{"formula": "trigonal Y-Pd-Zn compound Y₃Pd₂Zn(10-10) surface", "sg": "P-3m1", "case": "film 8.5 angstroms in thickness", "xc": "HISS", "remark": "doubtful: it includes the strain energy of another functional's geometry", "surface energy γ [J/m²]": 1.15}
{"formula": "Ca-Cu-Cd compound CaCu₉Cd₂", "case": "(100) film, thickness ~8 Å, Zn replacing the outermost Cd atoms", "xc": "SG4", "calculated bandgap energy [eV]": 0.00}